According to PBEsol, S substituting for Se (6-fold site) in Ge3Sc2Se3Te3 (space group P-1) (1 in 9) has a calculated HOMO-LUMO gap of 0.000 eV.